DFT results

An O atom (bonded to 1 In, 2 Ga and 1 Zn; 3.89 Å from the defect) at interstitial H (charge +1; as a hydroxyl; nearest metals Zn at 2.5 Å, Ga at 2.6 Å, In at 2.6 Å, Zn at 2.9 Å and In at 3.1 Å) in amorphous InGaZnO₄ cooled from the melt at 270 K/ps was studied in DFT (r2SCAN) (remark: such values missed their lab check; a learned potential made the glass; the sign means little, as η is near 1), where its ¹⁷O quadrupolar coupling constant C_Q equals 2.22 MHz and its electric field gradient asymmetry parameter equals 0.90.